r2SCAN ΔSCF on r2SCAN+rVV10 geometries predicts that a C atom (in C13H17O4Zr; bonded to 3 C and Zr) of the adsorbed product of the step O-Zr(MeCp)2(OMe)* + O3 → O-Zr(MeCp)(OMe)(MeCpO3)* (earlier: Zr(MeCp)2Me(OMe) binds at O-H and loses Me as CH4) on OH-terminated α-cristobalite SiO₂(101) bearing 4.9 single Si–OH groups per square nanometer (0.61 nm⁻² coverage) (remark: not checked against measurements; the product may have lower forms) has a core-level C 1s binding-energy shift (relative to C bonded to 3 C and Zr in gaseous Zr(MeCp)2Me(OMe)) of 0.88 eV, an initial-state part of the C 1s shift (relative to C bonded to 3 C and Zr in gaseous Zr(MeCp)2Me(OMe)) of 1.36 eV and a final-state (screening) part of the C 1s shift (relative to C bonded to 3 C and Zr in gaseous Zr(MeCp)2Me(OMe)) of -0.48 eV.

PBEsol ΔSCF on r2SCAN+rVV10 geometries gives a C atom (in C9H17N2Zr; bonded to 3 H and N; one of 4 alike) of the adsorbed product of the step O-H* + ZrCp(NMe2)3 → O-Zr(C5H5)(NMe2)2* + HNMe2 on hydroxylated (0001) surface of α-Al₂O₃ with OH coverages of 5.1 nm⁻² (terminal) and 5.1 nm⁻² (bridging) (0.73 nm⁻² coverage) (remark: not checked against measurements; the product may have lower forms) a C 1s binding energy shift with respect to C bound to 3 H and one N in gas-phase CpZr(NMe2)3 of 0.78 eV.

r2SCAN ΔSCF on r2SCAN+rVV10 geometries predicts that a C atom (in C4H13N2Si; bonded to 3 H and N; one of 4 alike) of the adsorbed product of the step O-H* + SiH(NMe2)3 → O-SiH(NMe2)2* + HNMe2 on hydroxyl-terminated monoclinic HfO₂ (1̄11) (terminal OH: 2.3 nm⁻², bridging OH: 2.3 nm⁻², H₂O: 2.3 nm⁻²) (0.76 nm⁻² coverage) (remark: not checked against measurements; the product may have lower forms) has a C 1s core-level shift relative to C bonded to 3 H and N in gas-phase SiH(NMe2)3 of -0.85 eV, a C 1s core-electron binding-energy shift excluding final-state relaxation, relative to C coordinated by 3 H and N in gas-phase SiH(NMe₂)₃ of 0.33 eV and a ΔE_FS(C 1s) relative to C bonded to 3 H and N in gaseous SiH(NMe2)3 of -1.18 eV.

r2SCAN ΔSCF on r2SCAN+rVV10 geometries gives a C atom (in C6H15InN; bonded to 3 H and N; one of 2 alike) of the adsorbed product of the step O-H* + InMe2(dmp) → O-InMe(dmp)* + CH4 (dmp = 3-dimethylaminopropyl) on hydroxylated (0001) surface of wurtzite ZnO with 5.6 bridging OH groups per nm² (0.92 nm⁻² coverage) (remark: not checked against measurements; the slab has an unscreened polarization field; the product may have lower forms) a core-level C 1s binding-energy shift (relative to C bonded to 3 H and N in gaseous InMe2(dmp)) of -2.28 eV, an initial-state part of the C 1s shift (relative to C bonded to 3 H and N in gaseous InMe2(dmp)) of -1.13 eV and a final-state (screening) part of the C 1s shift (relative to C bonded to 3 H and N in gaseous InMe2(dmp)) of -1.15 eV.

r2SCAN ΔSCF on r2SCAN+rVV10 geometries predicts that a C atom (bonded to 2 H, C and Zn; C-C 1.53 Å, C-Zn 1.99 Å) of intact adsorbed ZnEt2 on bare β-Si3N4(10-10) (coverage 0.76 per nm²) (remark: not checked against measurements; at best metastable, as a reacted form is lower) has a C 1s XPS binding-energy shift relative to C bonded to 2 H, C and Zn in gas-phase DEZn of -1.64 eV, an initial-state contribution to the C 1s core-level shift relative to C bonded to 2 H, C and Zn in gas-phase ZnEt2 of -0.27 eV and a final-state (screening) part of the C 1s shift (relative to C bonded to 2 H, C and Zn in gaseous ZnEt2) of -1.37 eV.

PBEsol ΔSCF on r2SCAN+rVV10 geometries gives a C atom (bonded to H and 2 C, and to 2 Mo of the surface; one of 2 alike) of intact adsorbed CpH on clean Mo(110) surface (0.89 nm⁻² coverage) (remark: not checked against measurements) a core-level C 1s binding-energy shift (relative to C bonded to H and 2 C in gaseous CpH, C-C 1.35 to 1.49 Å, after adding the adsorbate-free surface's work function) of -0.94 eV.

HSE06 ΔSCF on r2SCAN geometries gives C on O's site next to Ga on Zr's site in monoclinic ZrO2 [P21/c] (charge +3, on the O site with 3 Zr at 2.05 to 2.16 Å, atom: C with 2 O at 1.28 Å and 1 Ga at 1.92 Å, part of the defect) (remark: such values missed their lab check) a C 1s core-level shift with respect to the carbon interstitial in the +4 charge state of -3.21 eV.

PBEsol ΔSCF on r2SCAN+rVV10 geometries gives a C atom (in C2H6In; bonded to 3 H and In, and to Al of the surface) of reacted InMe3 (split into C2H6In (on Al and F) and CH3 (on Al)) on partially F-terminated AlN(0001) (three F to every four top Al atoms) (1.00 nm⁻² coverage) (remark: not checked against measurements; the slab has an unscreened polarization field; other products may be lower) a C 1s core-level shift relative to C bonded to 3 H and In in gas-phase InMe3 of 1.07 eV.